{"formula": "C2H4* + O* → CH2CH* + OH* on Mo(111)", "xc": "RPBE//rev-vdW-DF2", "remark": "not checked against measurements", "reaction energy (each species adsorbed separately) [eV]": 0.33}